Computed values

crystal  symmetry  system  theory  calculated band gap [eV]
orthorhombic CoCuAl  Imma  under 12 GPa  GGA-PBEsol  0.0